Computed values

Compound  System  Functional  Remark  Initial-state O 1s binding-energy shift (relative to its element's mean in the defect-free film) [eV]  Initial-state O 1s binding-energy shift (relative to the same atom without the defect) [eV]
amorphous form of Ga2O3  O atom (bonded to 3 Ga; 2.42 Å from the defect) (the higher in shift of 2 such) at an O vacancy holding one H (charge -1; as H on metal; the missing O was bonded to 3 Ga; nearest metals Ga at 1.3 Å, Ga at 1.8 Å, Ga at 2.5 Å, Ga at 3.0 Å and Ga at 3.1 Å)  r²SCAN  not checked against measurements; a learned potential made the glass; metals trap two of the electrons, and in HSE06 such forms are almost never as stable as charge +1; without the cell's charged background, about 0.2 eV higher per unit of positive charge; with the core hole its sign may differ  0.47  0.51
amorphous InGaZnO4  O atom (neighbours Zn at 1.98 Å (which has 4 O), In at 2.19 Å (6 O), In at 2.23 Å (5 O), In at 2.24 Å (6 O); 2.63 Å from the defect) at an O vacancy holding one H (charge +1; as H on metal; the missing O was bonded to 2 In and 2 Zn; nearest metals Zn at 1.9 Å, In at 2.0 Å, In at 2.4 Å, Zn at 2.5 Å and Zn at 3.8 Å)  r²SCAN  not checked against measurements; a learned potential made the glass; without the cell's charged background, about 0.2 eV higher per unit of positive charge; with the core hole its sign may differ  0.14  0.41
a-GaZnO (Ga:Zn = 2:1)  O atom (neighbours Ga at 1.86 Å (which has 4 O), Ga at 1.93 Å (5 O), Ga at 1.99 Å (4 O); 2.18 Å from the defect) at an O vacancy holding one H (charge -1; as H on metal; the missing O was bonded to 3 Ga; nearest metals Ga at 1.9 Å, Ga at 1.9 Å, Ga at 2.3 Å, Zn at 3.2 Å and Ga at 3.3 Å)  r²SCAN  not checked against measurements; a learned potential made the glass; metals trap two of the electrons, and in HSE06 such forms are almost never as stable as charge +1; without the cell's charged background, about 0.2 eV higher per unit of positive charge; with the core hole its sign may differ  0.70  0.83
a-InGaZnO (In:Ga:Zn = 5:1:3)  O atom (bonded to 3 In and 1 Zn; 2.53 Å from the defect) at interstitial H (charge +1; as a hydroxyl; nearest metals Zn at 2.2 Å, Ga at 2.4 Å, In at 2.5 Å, In at 2.8 Å and In at 2.9 Å)  r²SCAN  not checked against measurements; a learned potential made the glass; without the cell's charged background, about 0.2 eV higher per unit of positive charge; with the core hole its sign may differ  0.27  0.17
amorphous In-Ga-Zn oxide (In:Ga:Zn = 1:3:6)  O atom (bonded to 1 In, 1 Ga and 2 Zn; 2.76 Å from the defect) at an O vacancy holding two H (charge 0; as two H on metals; the missing O was bonded to 1 Ga and 3 Zn; nearest metals Zn at 2.0 Å, Zn at 2.1 Å, Ga at 2.6 Å, Zn at 2.8 Å and Zn at 3.3 Å)  r²SCAN  not checked against measurements; a learned potential made the glass; with the core hole its sign may differ  0.47  0.39
a-InGaZnO (In:Ga:Zn = 2:1:3)  O atom (bonded to 1 Ga and 2 Zn; to 2 Ga and 2 Zn without the defect; 2.14 Å from the defect) at an O vacancy (charge +2; the missing O was bonded to 1 In, 1 Ga and 2 Zn; nearest metals Zn at 2.1 Å, Zn at 2.1 Å, In at 2.4 Å, Ga at 2.6 Å and In at 3.0 Å)  r²SCAN  not checked against measurements; a learned potential made the glass; without the cell's charged background, about 0.2 eV higher per unit of positive charge; with the core hole its sign may differ  0.17  -0.27
a-InGaO (In:Ga = 3:1)  O atom (bonded to 2 In and 1 Ga; 2.93 Å from the defect) at an O vacancy holding one H (charge -1; as H on metal; the missing O was bonded to 2 In and 2 Ga; nearest metals Ga at 2.0 Å, In at 2.2 Å, In at 2.4 Å, Ga at 2.5 Å and Ga at 3.3 Å)  r²SCAN  not checked against measurements; a learned potential made the glass; it may ionize in a larger cell; metals trap two of the electrons, and in HSE06 such forms are almost never as stable as charge +1; includes a lasting rearrangement of the glass; without the cell's charged background, about 0.2 eV higher per unit of positive charge; with the core hole its sign may differ  -0.11  0.06
amorphous In-Zn oxide (In:Zn = 1:3)  O atom (bonded to 4 Zn; 3.67 Å from the defect) at interstitial H (charge -1; as a hydroxyl; nearest metals In at 2.4 Å, Zn at 2.5 Å, Zn at 2.6 Å, Zn at 2.8 Å and Zn at 2.9 Å)  r²SCAN  not checked against measurements; a learned potential made the glass; it may ionize in a larger cell; metals trap two of the electrons, and in HSE06 such forms are almost never as stable as charge +1; includes a lasting rearrangement of the glass; without the cell's charged background, about 0.2 eV higher per unit of positive charge; with the core hole its sign may differ  0.51  0.11
a-InGaZnO (In:Ga:Zn = 4:2:3)  O atom (bonded to 4 In; 2.87 Å from the defect) at an O vacancy holding one H (charge +1; as H on metal; the missing O was bonded to 2 In and 1 Zn; nearest metals In at 2.0 Å, Zn at 2.1 Å, In at 2.1 Å, Ga at 3.5 Å and In at 3.5 Å)  r²SCAN  not checked against measurements; a learned potential made the glass; without the cell's charged background, about 0.2 eV higher per unit of positive charge; with the core hole its sign may differ  0.56  0.12
a-InGaZnO (In:Ga:Zn = 1:2:1)  O atom (bonded to 1 In, 1 Ga and 1 Zn; to 2 In, 1 Ga and 1 Zn without the defect; 2.78 Å from the defect) at an O vacancy (charge +2; the missing O was bonded to 1 In, 1 Ga and 1 Zn; nearest metals Zn at 2.1 Å, Ga at 2.7 Å, In at 2.9 Å, Zn at 3.4 Å and Ga at 3.5 Å)  r²SCAN  not checked against measurements; a learned potential made the glass; includes a lasting rearrangement of the glass; without the cell's charged background, about 0.2 eV higher per unit of positive charge; with the core hole its sign may differ  -0.03  -0.34
a-InGaZnO (In:Ga:Zn = 1:3:2)  O atom (bonded to 1 In, 1 Ga and 1 Zn; 2.77 Å from the defect) at an O vacancy holding one H (charge -1; as H on metal; the missing O was bonded to 1 Ga and 3 Zn; nearest metals Ga at 1.6 Å, Zn at 1.6 Å, Ga at 2.0 Å, Ga at 3.2 Å and Ga at 3.3 Å)  r²SCAN  not checked against measurements; a learned potential made the glass; it may ionize in a larger cell; metals trap two of the electrons, and in HSE06 such forms are almost never as stable as charge +1; without the cell's charged background, about 0.2 eV higher per unit of positive charge; with the core hole its sign may differ  -0.83  -0.19